DFT results

r2SCAN meta-GGA predicts that the recoil ejection of CuN from the surface of N/Cu(111) at a coverage of 6.1 atoms/nm² (kick along the outward normal to the group CuN as a whole with ligands that it shared with its neighbours, which has 5 Cu-Cu, 1 Cu-N and 3 N-Cu bonds to the surface and whose Cu is outermost, 0.66 nm² cell at 0 K) has an avg. Bader charge (bonded Cu neighbors, pre-kick) of 0.36 e and an avg. Bader charge (bonded N neighbors, pre-kick) of -1.06 e.
rev-vdW-DF2 gives the reaction Cu(hfac)(cod)* → Cu(hfac)* + cod* on Al-terminated θ-CuAl2(001) precovered with 21.9 Cu per nm² (1.83 nm² cell, cod: 1,5-cyclooctadiene, hfac: hexafluoroacetylacetonate) (remark: this method missed its lab check on clean surfaces' barriers; the surface itself rearranges; the layer rearranges into a lower form than its reference; an adsorbed state may be short-lived; it may split as it lands; the barrier may be far too high, as the path may not begin at the reactant's lowest pose; counts from the reactant's rearranged layer; the top may be too high, as its layer is in a higher form than the reactant's; the layer is metastable; only an estimate, as no saddle converged) a barrier height from the adsorbed reactant to the transition state of 0.44 eV.